Simulation summary

[hybrid DFT (HSE06)] Ag2Li3Lu (space group C2/m, #12): volume = 19.7 Å³/atom
[hybrid DFT (HSE06)] MoHfSb (space group I4/mmm, #139), neutral Mo on the Hf site (Mo_Hf), 30-site supercell: N(E) within ~0.4 eV of EF = 0.309 states/eV per atom
[MS1] Cu2Y3Mg4 (space group C2/m, #12) (remark: doubtful: it includes the strain energy of another functional's geometry): E_f = -0.10 eV atom⁻¹
[DFT (LDA)] chalcopyrite cadmium tin arsenide, Pb substituting for Sn (Pb_Sn), substitution level 1/8 (remark: doubtful: it includes the strain energy of another functional's geometry): substitution energy E_sub = 0.48 eV
[HSEsol] Mg2HgZnSe4 (space group I-42m), (100) surface, 8.9 Å film: theoretical bandgap energy = 1.80 eV
[DFT (LDA)] ZnGa2Se3Te (space group C2): hole eff. mass (directional harmonic avg.) = 0.239 m_0
[r²SCAN+SOC] PtCa3Sr (space group Pm-3m, #221): N(E) within ~0.4 eV of EF = 0.670 states/eV per atom
[DFT (PBEsol)] Al5GaSc2N8 (space group Cm, #8), neutral vacant Al site (Va_Al) (site 4 of 4), 64-site supercell: net spin magnetisation per cell = 3 Bohr magnetons, highest spin magnetic moment among all atomic sites = 0.541 Bohr magnetons
[DFT (r2SCAN)] Ca2MoN3 (space group P-1), (100) surface, 9.8 Å film: γ_surf = 1.12 J/m2
[DFT (r2SCAN)] Sn3Ag5Pd4 (space group P3m1, #156), Cd substituting for Ag (Cd_Ag) (site 2 of 5), substitution level 1/20 (remark: doubtful): substitution energy E_sub = -0.08 eV
[hybrid DFT (HSE06)] Sn3In3Y10 (space group P-62m, #189), Pb substituting for Sn (Pb_Sn), substitution level 1/6: N(E) within ~0.4 eV of EF = 0.516 states/eV per atom
[MACE-MPA-0 (machine-learned potential)] CuCo3Nb2 (space group Ama2, #40), (010) face, thickness t = 8.2 Å: γ_surf = 2.19 J/m2